Calculated properties

Re on Zr's site in free-standing monolayer 1T-ZrS2 was studied in HSE, where its most stable charge with Fermi level in mid gap equals 0.00 e, its highest stable charge equals 1 e and its lowest stable charge equals -1 e.